Computed values

Within ωB97X-D3(BJ), gaseous TaCl3(OiPr)2⁺ (doublet, cation of: trichlorodiisopropoxotantalum) is found to have a shortest Ta–Cl bond length (central atom to ligand) of 2.272 Å, a longest Ta–Cl distance from the central atom to a ligand of 2.458 Å, a shortest Ta–O bond length (central atom to ligand) of 1.792 Å, a longest Ta–O distance from the central atom to a ligand of 1.798 Å, a smallest Cl–Ta–Cl valence angle of 63 ° and a widest Cl–Ta–Cl angle of 144 °.